wurtzite GaN with Be on 25% of the cation sites and Hf on 25% of the cation sites (stress-free, one quasi-random Ga24Be12Hf12N48 cell) was studied in DFT (PBEsol) (remark: not checked against measurements), where its lattice parameter a equals 3.225 Å and its lattice parameter c equals 4.982 Å. Within RPBE//rev-vdW-DF2, AlI on the Al-terminated (001) surface of θ-phase CuAl2 (remark: the same calculation in rev-vdW-DF2 missed its lab check on binding energies) is found to have an adsorption Gibbs free energy ΔG_ads(T, p) at T = 200 °C and p = 10 Pa, harmonic approximation of -0.30 eV, an adsorption Gibbs free energy ΔG_ads(T, p) at T = 300 °C and p = 10 Pa, harmonic approximation of -0.05 eV and an adsorption Gibbs free energy ΔG_ads(T, p) at T = 400 °C and p = 10 Pa, harmonic approximation of 0.19 eV. V_O–H complex near the a-SiO2/a-InGaZnO4 interface, model 2 (within non-crystalline SiO2, 1.8 Å from interface no. 2) was studied in HISS (remark: one site in one model; shallow levels aren't counted; the passivant doesn't stay bonded at the defect; includes a wider rearrangement of the stack; its depth differs with its charge), where its most stable defect charge state with the Fermi energy at the amorphous InGaZnO4 valence-band edge equals 3 e and its q(EF = E_CBM), a-InGaZnO4 equals 1 e. Within r2SCAN+rVV10, a single Ir adatom on Cu(110) with both in-plane lattice constants reduced by 3% (remark: this method missed its lab check on metal adatoms; one such structure, met by chance) is found to have an adsorption energy relative to the gas-phase atom after incorporation into or restructuring of the surface of -6.208 eV. A Zn atom (bonded to 5 O at 2.02 to 2.31 Å) in a-In–Ga–Zn–O with cation ratio In:Ga:Zn = 1:3:6 (pristine, quenched model 1) was studied in r2SCAN with semicore states (remark: such values missed their lab check; a learned potential made the glass), where its ⁶⁷Zn quadrupolar coupling constant C_Q equals -16.9 MHz. Ru on the Ta site (Ru(Ta)) in trigonal Ta2C (tantalum carbide) (P-3m1) (chemical potentials bounded by the elemental phases or spontaneous vacancy formation, competing compounds not considered) was studied in DFT (r2SCAN) (remark: not checked against measurements), where its heat of solution of bulk ruthenium at the Ta-rich limit equals 1.86 eV and its heat of solution of bulk ruthenium at the C-rich limit equals 0.76 eV. perovskite-phase CaHfO3 ((111) layer biaxially strained by +2%, P21/c space group) was studied in r2SCAN+rVV10 (remark: not checked against measurements), where its O-projected weight of the valence band edge equals 0.94, its Hf-projected weight of the valence band edge equals 0.05, its relative contribution of Hf orbitals to the CB edge equals 0.84, its relative contribution of Ca orbitals to the CB edge equals 0.08 and its relative contribution of O orbitals to the CB edge equals 0.08. Interstitial hydrogen at a coherent (111) twin boundary in cubic CdTe (cadmium telluride) (F-43m) (rotational twin, charge state +1) was studied in DFT (r2SCAN), where its Bader charge of H at the lowest-energy site in the fault equals -0.24 e, its nearest-neighbour distance of H at the lowest-energy site in the fault equals 1.675 Å, its Bader charge of H far from the fault equals -0.24 e and its shortest interatomic distance to H at a site far from the fault equals 1.674 Å. Within LAK on r2SCAN geometries, an O atom (bonded to 4 In; 3.22 Å from the defect) at interstitial H (charge -1; as a hydroxyl; nearest metals Zn at 2.5 Å, In at 2.6 Å, In at 2.8 Å, In at 2.9 Å and In at 2.9 Å) in amorphous ternary oxide containing indium and zinc in a mole ratio of 5 to 1 (remark: such values missed their lab check; a learned potential made the glass; it may ionize in a larger cell; metals trap two of the electrons, and in HSE06 such forms are almost never as stable as charge +1; includes a lasting rearrangement of the glass) is found to have a ¹⁷O quadrupolar coupling constant C_Q of 2.57 MHz. the SiF/ZrSi2(021) adlayer (Si-terminated substrate, axes c < a < b) (periodic surface cell of 0.92 square nanometres) was studied in rev-vdW-DF2 (remark: lies above a mixture of thinner and denser layers in rev-vdW-DF2), where its Φ at 13.1 adsorbates per nm² equals 6.60 eV and its Δq_Bader per adsorbate (mean, negative for electron gain) at 13.1 nm⁻² equals -0.07 e. In on the C site (In(C)) in 3C-SiC was studied in DFT (r2SCAN), where its indium Bader net charge at a total defect charge of +4 equals 0.32 e, its indium Bader net charge at a total defect charge of 0 equals -0.43 e and its indium Bader net charge at a total defect charge of -1 equals -0.58 e. An O atom (neighbours Ga at 1.82 Å (which has 4 O), Ga at 1.94 Å (5 O), Ga at 1.95 Å (4 O); 4.22 Å from the defect) at an O vacancy holding one H (charge 0; as H on metal; the missing O was bonded to 1 In and 3 Ga; nearest metals Ga at 1.8 Å, Ga at 2.0 Å, Ga at 2.4 Å, In at 2.5 Å and Ga at 3.3 Å) in a-In–Ga–Zn–O with cation ratio In:Ga:Zn = 1:4:1 was studied in HSE06 on r2SCAN geometries (remark: not checked against measurements; a learned potential made the glass; this form is never the stable one in HSE06), where its ¹⁷O isotropic hfcc equals -80.0 MHz, its oxygen-17 principal hyperfine parameter A of smallest magnitude equals -68.0 MHz, its ¹⁷O hyperfine tensor eigenvalue of second-largest magnitude equals -68.0 MHz and its largest-magnitude principal value of the ¹⁷O hyperfine tensor equals -104 MHz. Ti on the W site (Ti(W)) in tetragonal WSi2 (tungsten silicide) (I4/mmm) was studied in PBEsol on r2SCAN geometries (remark: not checked against measurements; may not be converged with the cell's size), where its dissolution energy of Ti with elemental bulk Ti and W as reference states equals -0.42 eV. An O atom (bonded to 3 In; 2.97 Å from the defect) at an O vacancy holding one H (charge +1; as H on metal; the missing O was bonded to 4 In; nearest metals In at 2.2 Å, In at 2.2 Å, In at 2.5 Å, In at 3.1 Å and Zn at 3.4 Å) in a-In–Ga–Zn–O with cation ratio In:Ga:Zn = 10:1:1 was studied in HSE06 on r2SCAN geometries (remark: such values missed their lab check; a learned potential made the glass), where its ¹⁷O quadrupolar coupling constant C_Q equals 5.07 MHz. Within rev-vdW-DF2, an ordered monolayer of the phosphonic acid C8H19O3P (R-PO(OH)2 → RPO3H* + ½ H2, R = octyl) on bare TiN(100) (3.74 molecules per nm², 1 per cell) (remark: this kind of calculation missed its lab check; such tilts were far too large) is found to have an off-normal tilt of the molecular chains of 51 degrees. a short-circuited Ru(0001)/ZrO2(111)/Ru(0001) capacitor with a polar Pca2_1 film (6 cation planes thick, hcp Ru strained to fit the film, abrupt single-domain model, polarization counted from cubic fluorite, polarized from bottom to top, with one O vacancy in the outermost layer at the bottom interface, one per 46 Å², neutral cell, planes counted from the interface that the polarization points away from) was studied in r2SCAN+rVV10 (remark: not checked against measurements), where its N(EF) in cation plane 1 equals 0.11 per eV per cation, its N(EF) in cation plane 2 equals 0.0059 per eV per cation, its N(EF) in cation plane 3 equals 0.00031 per eV per cation, its N(EF) in cation plane 4 equals 0.00035 per eV per cation, its N(EF) in cation plane 5 equals 0.0059 per eV per cation and its N(EF) in cation plane 6 equals 0.12 per eV per cation. the product complex of the gas-phase oxygen transfer Ir(acac)(CO)2 + N2O → IrO(acac)(CO)2 + N2 (singlet; acac: acetylacetonate) was studied in r2SCAN-D4//ωB97X-D3(BJ) (remark: not checked against measurements; spin-contaminated), where its relative enthalpy at 298 K (vs. separated reactants) equals 91.4 kJ/mol. the gas-phase dissociation GeMe(OMe)3 → Ge(OMe)3 + CH3 was studied in r2SCAN-D4//ωB97X-D3(BJ) (remark: not checked against measurements), where its bond dissociation energy D_0 equals 3.10 eV. A Ga atom (bonded to 4 O; 3.92 Å from the defect) at interstitial H (charge -1; as H on metal; nearest metals In at 1.9 Å, In at 2.1 Å, In at 2.8 Å, In at 2.8 Å and Zn at 2.9 Å) in low-density amorphous structure of InGaZnO4 at 4.75 grams per cubic centimetre was studied in DFT (r2SCAN) (remark: not checked against measurements; a learned potential made the glass; the structure isn't a minimum in HSE06; usually not the lowest form at this charge; without the cell's charged background, about 0.2 eV higher per unit of positive charge; with the core hole its sign may differ), where its Ga 1s BE shift (initial state only) vs. mean Ga BE of the defect-free film equals -0.05 eV and its ΔEB(Ga 1s, initial state) with respect to the same site in the defect-free cell equals -0.42 eV. Within rev-vdW-DF2, the sublimation Al2(C6H11O)2Cl4(s) → Al2(C6H11O)2Cl4(g) (C6H11O has SMILES [O-]C1CCCCC1) (molecular crystal, space group P-1, 1 formula unit per primitive cell) (remark: this method missed its lab check on differences between like compounds; probably too high, as the crystal has no thermal expansion or disorder) is found to have an entropy change on sublimation at 298 K and 1 bar of 248 J/(mol K). a rutile TiO2 supercell (8 formula units) with 1 Al substituting for Ti and 1 F for O (most stable configuration found, (001)-oriented film, 0% in-plane biaxial strain, Cm symmetry) was studied in DFT (PBEsol) (remark: not checked against measurements), where its lowest zone-centre optical mode frequency (24-atom cell, LO–TO splitting neglected) equals 63 1/cm and its highest Γ-point optical phonon frequency (24-atom cell, without LO-TO splitting) equals 810 1/cm. Within harmonic transition-state theory on rev-vdW-DF2, the reaction SiH3OC(CH3)(CHC(CH3)(O))* → SiH2OC(CH3)(CHC(CH3)(O))* + H* on Sc/Si-terminated ScSi(010) (axes c < a < b) (remark: this method missed its lab check on barriers; the program warned about an electronic state; a lower, chelated state may have been missed; it probably has a faster way to split) is found to have a 200 °C forward rate constant, log10(k/s⁻¹) of 9.3, a 300 °C forward rate constant, log10(k/s⁻¹) of 10.0 and a 400 °C forward rate constant, log10(k/s⁻¹) of 10.5. Within harmonic transition-state theory on optB88-vdW//rev-vdW-DF2, the elementary step cyclo[CH2CH2CH2CH2CH2CH2CH2CH2]* → cyclo[CH2CH2CH2CH2CH2CH2CH2CH]* + H* over Si-terminated IrSi(011) (lattice parameters b < a < c) (remark: the same calculation in rev-vdW-DF2 missed its lab check on barriers) is found to have a 200 °C forward rate constant, log10(k/s⁻¹) of 0.8, a 300 °C forward rate constant, log10(k/s⁻¹) of 2.8, a 400 °C forward rate constant, log10(k/s⁻¹) of 4.2, a log10 of the reverse rate constant in s⁻¹ at 300 °C, per site at unit coverages of 0.9 and a base-10 logarithm of the reactive sticking coefficient at 300 °C of -7.1. Within scalar-relativistic LDA, an isolated pair of neutral Sc and As atoms (lowest electronic state found, classical scattering by the repulsive part of the potential, by centre-of-mass energy) (remark: not checked against measurements) is found to have a transport cross section at 100 eV of 3.79 Å², a transport cross section at 300 eV of 2.28 Å², a transport cross section at 1000 eV of 1.13 Å² and a transport cross section at 3000 eV of 0.565 Å².